DFT (r2SCAN) predicts that the (112) surface of La2IrPd3Ge4 (P4mm) has a surface energy per unit area of 1.14 J/m².
DFT (r2SCAN) gives H₂NNa₃O₃Sn (P-1) a calculated density of 3.29 g/cc, an energy relative to competing phases of 107 meV atom⁻¹ and a cohesive energy E_c of 3.66 eV atom⁻¹.